Simulation summary

1. C [Fd-3m], Rh on a lattice site (Rh_C), charge 0, spin 1/2, about C3v symmetry, nucleus: C with 3 C at 1.48 to 1.52 Å and 1 Rh at 1.83 Å, 3.09 Å from the atom with the most spin, mean of 3 alike: HSE06 smallest-magnitude principal component of the carbon-13 HFC tensor -2.54 MHz, principal ¹³C hyperfine coupling constant of intermediate magnitude -3.36 MHz, ¹³C hyperfine tensor eigenvalue with the largest absolute value 5.67 MHz, part of the ¹³C hyperfine constant a_iso due to core-electron spin polarization -2.26 MHz